Ba2 Nb1 O6 Zr1 (Fm-3m) was studied in G0W0@r²SCAN, where its Fermi-level band narrowing in r2SCAN-based single-shot GW equals 9 %, its G0W0 occupied bandwidth (r2SCAN starting point) equals 0.55 eV and its Fermi-level renormalisation factor Z from single-shot GW on r²SCAN equals 0.60. Within G0W0@r²SCAN, F1 Nb2 O5 Sn1 (Pmm2) is found to have a Fermi-level band narrowing in r2SCAN-based single-shot GW of 8 %, a G0W0 occupied bandwidth (r2SCAN starting point) of 0.63 eV and a Fermi-level renormalisation factor Z from single-shot GW on r²SCAN of 0.57. Ca1 N4 (P4/mbm) was studied in G0W0@r²SCAN, where its Fermi-level band narrowing in r2SCAN-based single-shot GW equals 7 %, its G0W0 occupied bandwidth (r2SCAN starting point) equals 1.55 eV and its Fermi-level renormalisation factor Z from single-shot GW on r²SCAN equals 0.55. Ca1 In3 N4 (P-43m) was studied in G0W0@r²SCAN, where its Fermi-level band narrowing in r2SCAN-based single-shot GW equals -3 %, its G0W0 occupied bandwidth (r2SCAN starting point) equals 5.64 eV and its Fermi-level renormalisation factor Z from single-shot GW on r²SCAN equals 0.53. Within G0W0@r²SCAN, Ba2 Nb4 O9 Ta1 (P4/mmm) is found to have a Fermi-level band narrowing in r2SCAN-based single-shot GW of -2 %, a G0W0 occupied bandwidth (r2SCAN starting point) of 9.13 eV and a Fermi-level renormalisation factor Z from single-shot GW on r²SCAN of 0.65. Within G0W0@r²SCAN, Hf2 K1 Nb2 O12 Sr3 (P-4m2) is found to have a Fermi-level band narrowing in r2SCAN-based single-shot GW of 10 %, a G0W0 occupied bandwidth (r2SCAN starting point) of 0.35 eV and a Fermi-level renormalisation factor Z from single-shot GW on r²SCAN of 0.57. Ga1 O3 Sr1 (Pm-3m) was studied in G0W0@r²SCAN, where its Fermi-level band narrowing in r2SCAN-based single-shot GW equals 11 %, its G0W0 occupied bandwidth (r2SCAN starting point) equals 8.85 eV and its Fermi-level renormalisation factor Z from single-shot GW on r²SCAN equals 0.49. Ba2 Hg1 O6 Ta1 (Fm-3m) was studied in G0W0@r²SCAN, where its Fermi-level band narrowing in r2SCAN-based single-shot GW equals -10 %, its G0W0 occupied bandwidth (r2SCAN starting point) equals 4.60 eV and its Fermi-level renormalisation factor Z from single-shot GW on r²SCAN equals 0.59.